a-SiO2 (4.1 OH/nm²), Mo(C6H6)2 adsorbed on a full inhibitor layer of acetic acid (bound by AcOH + OH* → C2H3O2* + H2O; 3.4 per nm²), 1.45 nm² supercell / r2SCAN+rVV10 (remark: not checked against measurements; a structure isn't fully relaxed; one patch of a glass that a learned potential made; the slab has a lower form) / molecular adsorption energy (negative if bound): -0.70 eV
chlorinated monoclinic HfO2(-111), with 2.3 terminal Cl and 6.9 bridging Cl per nm², surface Hf atom (bonded to 4 O and 3 Cl; 2.1 Å below the surface's top heavy atom; one of 3 alike) / PBEsol ΔSCF on r2SCAN+rVV10 geometries (remark: its lab check passed, but had no case like this; its calibration, in a metal, may not carry over; less sure for a transition metal in a compound) / Hf 4f7/2 binding energy (referenced to the vacuum level, calibrated to one measured line): 22.78 eV